DFT results

diffusion of the pair of substitutional S and a vacancy on Al sites along the coincidence interface of Al3Sc(111) with N-terminated TiN(111), matched at 1:4 surface cells, rotated by 0°, TiN strained by -3.4% and -3.4% by DFT-PBEsol (remark: the same calculation in r2SCAN missed its lab check; an idealized interface) => defect formation energy at the boundary minus that of the same defect in bulk Al$_{3}$Sc -0.53 eV